Simulation summary

[transition-state theory on r²SCAN+rVV10] amorphous HfO2 with 6.7 OH per nm², reaction HfCl4 → HfCl3* + Cl* at a full inhibitor layer of dichlorodimethylsilane (bound by SiMe2Cl2 + H* → SiC2H6Cl* + HCl; 3.3 per nm²), 1.19 nm² cell, gas at 10 Pa (remark: not checked against measurements; an unconfirmed saddle; one patch of a glass that a learned potential made; the product can fall back, so it assumes a further step that takes 1 s; with estimated vibrations): log10 of the net rate per site in s⁻¹, ignoring competing reactions (150 °C) = -21.8, log10 of the net rate per site in s⁻¹, ignoring competing reactions (250 °C) = -20.2, log10 of the net rate per site in s⁻¹, ignoring competing reactions (350 °C) = -19.1
[transition-state theory on r²SCAN+rVV10] clean TiN(100) surface, reaction MoO2Cl2 → MoO2Cl* + Cl* at a full inhibitor layer of octylphosphonic acid (bound by OctPO3H2 → PC8H18O3* + ½ H2; 5.0 per nm²), cell footprint 1.78 nm², gas pressure set to 10 Pa (remark: not checked against measurements; a higher saddle may lie on the way; no saddle was found; the product can fall back, so it assumes a further step that takes 1 s; the products lie above the transition state; with estimated vibrations): log10 of the net rate per site in s⁻¹, ignoring competing reactions (250 °C) = -14.4, log10 of the net rate per site in s⁻¹, ignoring competing reactions (400 °C) = -14.4, log10 of the net rate per site in s⁻¹, ignoring competing reactions (550 °C) = -14.3
[transition-state theory on r²SCAN+rVV10] clean Mo(110), reaction C5H14NSi* → CH2* + C4H12NSi* at a full inhibitor layer of (dimethylamino)trimethylsilane (bound by SiMe3(NMe2) → SiC5H14N* + ½ H2; 2.0 per nm²), 1.54 nm² supercell (remark: this method missed its lab check on layers' densities and losses; faster ways of decomposing weren't searched; the product can fall back, so it assumes a further step that takes 1 s; the products may lie far above their lowest places; with estimated vibrations): log10 of the net rate per site in s⁻¹, ignoring competing reactions (150 °C) = 3.9, log10 of the net rate per site in s⁻¹, ignoring competing reactions (250 °C) = 3.0, log10 of the net rate per site in s⁻¹, ignoring competing reactions (350 °C) = 2.4, log10 of the net rate per site in s⁻¹, ignoring competing reactions (450 °C) = 1.9
[transition-state theory on ωB97M-V//r²SCAN+rVV10] Si(110) slab with one H adsorbed on each Si atom of the top layer, reaction Ru(tmm)(CO)3 → Ru(tmm)(CO)2* + CO (Ru(tmm)(CO)3 = tricarbonyl(trimethylenemethane)ruthenium), cell footprint 1.25 nm², gas pressure set to 10 Pa (remark: r2SCAN+rVV10 missed its lab check on sticking probabilities): log10 of the net rate per site in s⁻¹, ignoring competing reactions (150 °C) = -15.3, log10 of the net rate per site in s⁻¹, ignoring competing reactions (250 °C) = -12.3, log10 of the net rate per site in s⁻¹, ignoring competing reactions (350 °C) = -10.3, log10 of the net rate per site in s⁻¹, ignoring competing reactions (450 °C) = -8.8